Simulation summary

| crystal | space group | functional | result |
|---|---|---|---|
| Rb₂InNpO₆ (rubidium indium neptunium oxide) | Fm3̄m | r2SCAN | conduction-band density-of-states effective mass 48 m_0; N_c at 300 K 8.4e+21 per cm³; energy separation to the next conduction band 0.86 eV; effective mass of a hole (m*_h) 2.5 m_0; density of states effective mass of holes 17 m_0; valence band effective density of states N_v at 300 K 1.7e+21 per cm³ |
| CeIrGe | Pnma | r2SCAN | real part ε_1 of the complex permittivity for 633 nm light 3.4; dielectric loss factor ε″ at 633 nm wavelength 22 |
| Cl4 F2 Re1 Tl2 | C2/m | r2SCAN+rVV10 | magnitude of the spin contribution to the rhenium magnetic moment in the presence of SOC 1.32 Bohr magnetons |
| F5 O1 Rb3 V1 | I4mm | r2SCAN+U | valence band effective density of states N_v at 300 K 1.7e+21 per cm³; E(VB) − E(VB−1) in the spin channel of the valence-band maximum 2.33 eV; energy offset to the valence-band maximum of the other spin channel 2.49 eV |
| Fe-Mn-Al compound Fe₂MnAl | P4mm | r2SCAN | partial DOS of Fe 3d states at E_F per eV and Fe atom 0.79; partial DOS of Mn 3d states at E_F per eV and Mn atom 0.51; partial DOS of Al 3p states at E_F per eV and Al atom 0.18 |
| Cs2 F2 I4 U1 | C2/m | r2SCAN+U shifted to the HSE06 gap | n(0) 1.74; high-frequency dielectric constant 3.04; refractive index at 589 nm 1.78; birefringence Δn at long wavelengths 0.117; refractive-index anisotropy at 589 nm 0.137; Abbe coefficient 28 |
| Ba₃BiP (barium bismuth phosphide) | P2₁/c | r2SCAN+rVV10 shifted to the HSE06 gap | refractive index at 589 nm at 41° to the c axis 3.16; refractive index for 589 nm light polarised at an angle of 30° to the a-axis 3.50; index of refraction for b-polarized light (589 nm) 3.67 |
| BaAg3Al5 | Cmcm | r2SCAN | spectral width of the hyperbolic regime 0.00 eV; mean imaginary part of the interband dielectric function from 800 to 2500 nm 41 |